Calculated properties

- Rb2MoO2F4 in Ama2, Vac_Rb center, 4b (0.25 0.05 0), allowed μ_i giving the lowest defect E_form: r2SCAN with HSE06 band edges (remark: further charges may be stable) formation energy with Fermi level at valence band top (charge 0) 1.70 eV, formation energy with Fermi level at valence band top (charge -1) 3.47 eV
- Sr6FeIr2O12(0 0 1) surface in C2/m, 3 O termination above 3 Sr: r2SCAN moment within spheres of topmost atoms (Ir) 0.72 μB, moment within spheres of topmost atoms (Fe) 3.79 μB